Simulation summary

crystal, system, functional, remark, nuclear quadrupole coupling constant C_Q of ¹⁷O [MHz]
a-InGaZnO4 obtained at a quenching rate of 270 K ps⁻¹, "O atom (bonded to 1 In, 2 Ga and 1 Zn at 1.95 to 2.23 Å), defect-free, quenched sample 4", HSE06 on r2SCAN geometries, such values missed their lab check; a learned potential made the glass, -1.46